{"formula": "NaBa3RuO6", "sg": "R-3c, No. 167", "xc": "HSE06", "birefringence at 193 nm from the HSE06 band structure": 0.116, "193 nm refractive index calculated with the HSE06 hybrid functional": 2.23}
{"formula": "SrMn2F6", "sg": "P-31m, No. 162", "xc": "HSE06", "birefringence at 193 nm from the HSE06 band structure": 0.020, "193 nm refractive index calculated with the HSE06 hybrid functional": 1.53}
{"formula": "Sr2VO4", "sg": "Fd-3m", "xc": "HSE06", "birefringence at 193 nm from the HSE06 band structure": 0.301, "193 nm refractive index calculated with the HSE06 hybrid functional": 2.29}
{"formula": "Ba2SrTeO6", "sg": "R-3, No. 148", "xc": "HSE06", "birefringence at 193 nm from the HSE06 band structure": 0.037, "193 nm refractive index calculated with the HSE06 hybrid functional": 2.33}
{"formula": "Mg3TeO6", "sg": "R-3", "xc": "HSE06", "birefringence at 193 nm from the HSE06 band structure": 0.018, "193 nm refractive index calculated with the HSE06 hybrid functional": 2.08}
{"formula": "Cs2VF5", "sg": "P4/mmm, No. 123", "xc": "HSE06", "birefringence at 193 nm from the HSE06 band structure": 0.112, "193 nm refractive index calculated with the HSE06 hybrid functional": 1.58}
{"formula": "Ba2AmHfO6", "sg": "P4/mmm, No. 123", "xc": "HSE06", "birefringence at 193 nm from the HSE06 band structure": 0.080, "193 nm refractive index calculated with the HSE06 hybrid functional": 2.44}
{"formula": "K2PdF5", "sg": "P4/mmm, No. 123", "xc": "HSE06", "birefringence at 193 nm from the HSE06 band structure": 1.017, "193 nm refractive index calculated with the HSE06 hybrid functional": 2.02}
{"formula": "BaMnBiF", "sg": "P4/nmm, No. 129", "xc": "HSE06", "birefringence at 193 nm from the HSE06 band structure": 0.051, "193 nm refractive index calculated with the HSE06 hybrid functional": 1.26}
{"formula": "KTl2MoF6", "sg": "Fm-3m", "xc": "HSE06", "birefringence at 193 nm from the HSE06 band structure": 0.000, "193 nm refractive index calculated with the HSE06 hybrid functional": 2.17}
{"formula": "NaMnF4", "sg": "P21/c, No. 14", "xc": "HSE06", "birefringence at 193 nm from the HSE06 band structure": 0.280, "193 nm refractive index calculated with the HSE06 hybrid functional": 1.67}
{"formula": "RbLiCrO4", "sg": "P31c, No. 159", "xc": "HSE06", "birefringence at 193 nm from the HSE06 band structure": 0.008, "193 nm refractive index calculated with the HSE06 hybrid functional": 2.10}
{"formula": "BaLaFeO4", "sg": "I4mm, No. 107", "xc": "HSE06", "birefringence at 193 nm from the HSE06 band structure": 0.308, "193 nm refractive index calculated with the HSE06 hybrid functional": 2.12}
{"formula": "YCu3Se3", "sg": "R-3, No. 148", "xc": "HSE06", "birefringence at 193 nm from the HSE06 band structure": 0.072, "193 nm refractive index calculated with the HSE06 hybrid functional": 2.20}
{"formula": "InCr(BO3)2", "sg": "R-3, No. 148", "xc": "HSE06", "birefringence at 193 nm from the HSE06 band structure": 0.101, "193 nm refractive index calculated with the HSE06 hybrid functional": 2.35}
{"formula": "SrMnBiF", "sg": "P4/nmm, No. 129", "xc": "HSE06", "birefringence at 193 nm from the HSE06 band structure": 0.082, "193 nm refractive index calculated with the HSE06 hybrid functional": 1.28}
{"formula": "Ti2SnO6", "sg": "P-31m, No. 162", "xc": "HSE06", "birefringence at 193 nm from the HSE06 band structure": 0.074, "193 nm refractive index calculated with the HSE06 hybrid functional": 2.09}
{"formula": "Sr3Al2O6", "sg": "Cm, No. 8", "xc": "HSE06", "birefringence at 193 nm from the HSE06 band structure": 0.071, "193 nm refractive index calculated with the HSE06 hybrid functional": 1.97}
{"formula": "Li3BiS3", "sg": "R-3, No. 148", "xc": "HSE06", "birefringence at 193 nm from the HSE06 band structure": 0.254, "193 nm refractive index calculated with the HSE06 hybrid functional": 1.13}
{"formula": "K2MoF5", "sg": "C2/c, No. 15", "xc": "HSE06", "birefringence at 193 nm from the HSE06 band structure": 0.046, "193 nm refractive index calculated with the HSE06 hybrid functional": 1.54}
{"formula": "K3GaO3", "sg": "C2/m", "xc": "HSE06", "birefringence at 193 nm from the HSE06 band structure": 0.115, "193 nm refractive index calculated with the HSE06 hybrid functional": 1.77}
{"formula": "MgZrO3", "sg": "R3c", "xc": "HSE06", "birefringence at 193 nm from the HSE06 band structure": 0.112, "193 nm refractive index calculated with the HSE06 hybrid functional": 2.57}
{"formula": "RbCuO2", "sg": "Cmcm, No. 63", "xc": "HSE06", "birefringence at 193 nm from the HSE06 band structure": 0.714}